orthorhombic AuHRb$_{2}$ (Cmcm); r2SCAN+rVV10; field gradient Vzz (Au): 19.6 ×10²¹ V/m²; field gradient's asymmetry (Au): 0.23; quadrupole coupling size (Au): 259 MHz; highest NQR line (Au): 131 MHz
rhombohedral B$_{6}$Ba$_{7}$IrO$_{18}$ (R$\bar{3}$); r2SCAN; field gradient Vzz (Ir): -32.6 ×10²¹ V/m²; field gradient's asymmetry (Ir): 0.59; quadrupole coupling size (Ir): 644 MHz; highest NQR line (Ir): 340 MHz; field gradient Vzz (B): 2.63 ×10²¹ V/m²; field gradient's asymmetry (B): 0.30
Sr2LuIrO6 (P21/c); r2SCAN; field gradient Vzz (Ir): -5.73 ×10²¹ V/m²; field gradient's asymmetry (Ir): 0.47; quadrupole coupling size (Ir): 113 MHz; highest NQR line (Ir): 58.6 MHz
tetragonal CaGa$_{2}$IrPd (P4/nmm); r2SCAN; field gradient Vzz (Ir): -11.7 ×10²¹ V/m²; field gradient's asymmetry (Ir): 0.00
tetragonal Au$_{4}$BaIn$_{2}$ (I4/mmm); r2SCAN; field gradient Vzz (Au): 7.10 ×10²¹ V/m²; field gradient's asymmetry (Au): 0.91
Na2GeOsO6 (P1); r2SCAN; field gradient Vzz (Os): -21.1 ×10²¹ V/m²; field gradient's asymmetry (Os): 0.41
hexagonal IrSiZn$_{2}$ (P6$_{3}$/mmc); r2SCAN; field gradient Vzz (Ir): -2.15 ×10²¹ V/m²; field gradient's asymmetry (Ir): 0.00; quadrupole coupling size (Ir): 42.5 MHz; highest NQR line (Ir): 21.2 MHz
hexagonal Al$_{2}$Au$_{3}$InPd$_{3}$ (P$\bar{6}$2m); r2SCAN; field gradient Vzz (Au): 1.27 ×10²¹ V/m²; field gradient's asymmetry (Au): 0.86